Calculated properties

formula	space group	case	theory	result
AuHO	Aem2	-1.6% biaxial strain in the (100) plane	PBE+D3(BJ)	volume 12.4 Å³/atom
cubic Rb<sub>4</sub>WS<sub>4</sub>	P-43m, no. 215	-	HSE03	calculated band gap 0.00 eV
Zn2NBr	Pnma	-2.4% biaxial strain in the (100) plane	DFT (PBE)	lattice constant a 6.399 Å; lattice constant b 6.023 Å; lattice constant c 7.587 Å; density 5.103 g/cm³; mean distance to the nearest neighbour 2.072 Å; shortest distance from N to its first shell of neighbours 1.875 Å
trigonal Zr<sub>3</sub>TaAl<sub>2</sub>C<sub>2</sub>	P3m1, no. 156	-1.5% uniaxial strain along [0001]	DFT (r2SCAN)	mean transverse strain 0.403 %